When orthorhombic TaNb2Al9 intermetallic in Fmmm is calculated with HSE06 hybrid DFT, the calculated band gap is 0.00 eV.
We ran r2SCAN+D3(BJ) on Zr2IClBr4 in Pm and found that its calculated band gap is 0.33 eV.